Computed values

With r2SCAN+rVV10, we obtain for initially bare InP(110), after adsorbing 12.2 H per nm² (1.47 nm² cell) (remark: a rebuilt layer, which a real surface needn't reach; from a provisional projection) an average ICOHP per intact P–In backbond prior to modification, for raised surface P coordinated to 3 added H of -5.07 eV and an ICOHP_avg of retained P–In back bonds following the modification step (lifted surface P coordinated by 3 introduced H) of -3.23 eV.